First-principles data

Task: estimate the r2SCAN result for SrBe2N2 in I4/mcm, No. 140.
Answer: electron effective mass 0.42 m₀

Q: What does r2SCAN+rVV10 give for As8Te3 in R-3m, No. 166?
A: The volume-normalized absorption cross section of a small nanosphere in water (400–700 nm) is 6.8 μm²/μm³ and the volume-normalized absorption cross section of a small nanosphere in water (700–1350 nm) is 2.2 μm²/μm³.

Task: estimate the r2SCAN result for Li2LaAtO6 in R-3.
Answer: O NQCC (absolute value) 8.84 MHz and max. NQR freq. (O) 2.65 MHz

Q: What does r2SCAN give for ScZr2Zn9 in R-3m, No. 166 (remark: metallic, and in good metals electrons carry most of the heat)?
A: The B/G is 1.84, the longitudinal wave velocity is 5.09 km/s, the vt is 2.86 km/s, the average acoustic velocity is 3.18 km/s, the characteristic Debye temperature Θ is 375 K and the κL,min is 0.94 W/(m·K).

Q: What does r2SCAN give for Rh in Cmcm, No. 63?
A: The volume-normalized absorption cross section of a small nanosphere in water (400–700 nm) is 6.1 μm²/μm³ and the volume-normalized absorption cross section of a small nanosphere in water (700–1350 nm) is 1.7 μm²/μm³.

Task: estimate the r2SCAN result for CaPd2SnSb in P4/nmm, No. 129.
Answer: number of electrons in occupied 4d states per Pd atom 9.4, mean energy of the filled palladium 4d states measured from the Fermi level -3.39 eV, number of electrons in occupied 5s states per Sn atom 1.4, mean energy of the filled tin 5s states measured from the Fermi level -7.67 eV, number of electrons in occupied 5p states per Sn atom 2.9 and mean energy of the filled tin 5p states measured from the Fermi level -3.17 eV

Q: What does r2SCAN give for Sc3Ir2Ag in P4/mmm, No. 123 (remark: metallic, and in good metals electrons carry most of the heat)?
A: The B/G is 2.21, the longitudinal wave velocity is 4.61 km/s, the vt is 2.45 km/s, the average acoustic velocity is 2.74 km/s, the characteristic Debye temperature Θ is 313 K and the κL,min is 0.78 W/(m·K).

Task: estimate the r2SCAN+U result for NiTi2O5 in Cmcm.
Answer: hole eff. mass (a direction) 1.1 m₀, hole eff. mass (b direction) 4.7 m₀ and hole effective mass along the c axis 5.5 m₀

Task: estimate the r2SCAN result for VNi5Zn2 in I4/mmm, No. 139.
Answer: compression modulus 199 GPa

Q: What does r2SCAN give for MoPd9Zn2 in P4/mmm, No. 123?
A: The Mo 4d partial density of states at the Fermi level per eV per Mo atom is 1.10, the Pd 4d partial density of states at the Fermi level per eV per Pd atom is 0.64 and the Zn 3d partial density of states at the Fermi level per eV per Zn atom is 0.010.

Task: estimate the r2SCAN result for LaYC4 in C2/m, No. 12.
Answer: bulk resistivity times mean free path along the axis where the product is largest 15.5 ×10⁻¹⁶ Ω m²

Q: What does r2SCAN+rVV10 give for Cs2Rb2ZnBi2 in R-3m, No. 166?
A: The Zn–Bi nearest-neighbor distance is 2.54 Å, the Rb–Zn nearest-neighbor distance is 3.85 Å and the Cs–Bi nearest-neighbor distance is 3.88 Å.

Task: estimate the r2SCAN result for Sc4As3S in Cmmm, No. 65.
Answer: EFG Vzz (S) 0.62 ×10²¹ V/m², EFG asymmetry parameter η at the S site 0.43, S NQCC (absolute value) 1.04 MHz and max. NQR freq. (S) 0.538 MHz

Task: estimate the r2SCAN result for La2Pt3 in Immm, No. 71.
Answer: stiffness coefficient c11 138 GPa, stiffness coefficient c12 86.5 GPa, stiffness coefficient c13 96.1 GPa, stiffness coefficient c22 140 GPa, stiffness coefficient c23 82.8 GPa and stiffness coefficient c33 169 GPa

Task: estimate the r2SCAN result for HoCoGa in Pnma, No. 62.
Answer: avg. Bader charge (Ho) 1.44 e, avg. Bader charge (Co) -0.75 e and avg. Bader charge (Ga) -0.69 e

Q: What does r2SCAN+rVV10 give for ReCl6 in R-3?
A: The calculated Eg (with SOC) is 0.00 eV.